At the LDA+U level, a (010)-oriented surface of silver zinc indium telluride AgZnInTe3 (#8) (4.5 Å thin film) (remark: doubtful: it includes the strain energy of another functional's geometry) shows a surface energy of 0.3 J/m².

At the r²SCAN level, the SrTeO4 (001) surface (#13) (10.6 Å thin film) shows a surface energy of 0.7 J/m².

According to PBEsol, a (100)-oriented surface of Mg2InBi intermetallic (#59) (8.0 Å thin film) has a surface energy of 0.4 J/m².

According to HISS, a (10-10)-oriented surface of Mg4Au3In intermetallic (#166) (5.4 Å thin film) (remark: doubtful: it includes the strain energy of another functional's geometry) has a surface energy of 0.8 J/m².

At the PET-OMat-S (machine-learned potential) level, a (100)-oriented surface of BaAu2Ga2 intermetallic (#139) (9.1 Å thin film) shows a surface energy of 0.6 J/m².

At the PBEsol level, the (010) surface of MgCd2S3 (Cmc21) (10.6 Å film) shows a surface energy of 0.5 J/m².

According to MS-B86bl, the CaH2F4 (010) surface (#70) (12.6 Å thin film) (remark: doubtful: it includes the strain energy of another functional's geometry) has a surface energy of 0.2 J/m².

According to MACE-MPA-0+D3(BJ) (machine-learned potential), a (001)-oriented surface of scandium bismuth oxide ScBiO4 (#13) (8.0 Å thin film) has a surface energy of 1.3 J/m².

According to PET-OMat-S (machine-learned potential), a (10-10)-oriented surface of potassium bismuth telluride KBiTe2 (#166) (7.8 Å thin film) has a surface energy of 0.3 J/m².

According to LDA, a (10-10)-oriented surface of scandium zirconium oxide Sc2ZrO (#194) (5.4 Å thin film) (remark: doubtful: it includes the strain energy of another functional's geometry) has a surface energy of 1.8 J/m².

At the r²SCAN level, a (010)-oriented surface of Au6Sn3Bi intermetallic (#36) (10.8 Å thin film) shows a surface energy of 0.6 J/m².

At the PET-MAD-S 1.6 (machine-learned potential) level, a (100)-oriented surface of SrMgAg intermetallic (#62) (7.7 Å thin film) shows a surface energy of 0.7 J/m².

At the HSE12s level, a (001)-oriented surface of Ag2CuIn4 intermetallic (#12) (5.4 Å thin film) (remark: doubtful: it includes the strain energy of another functional's geometry) shows a surface energy of 0.6 J/m².

At the SevenNet-0 (machine-learned potential) level, a (010)-oriented surface of thallium fluoride TlF (#59) (8.9 Å thin film) shows a surface energy of 0.2 J/m².

At the PBEsol level, the (11-20) surface of InSnSb (P63mc) (8.5 Å film) shows a surface energy of 0.5 J/m².

According to MACE-MPA-0 (machine-learned potential), the MnPbTeO6 (11-20) surface (#149) (5.1 Å thin film) (remark: not the ground state) has a surface energy of 0.8 J/m².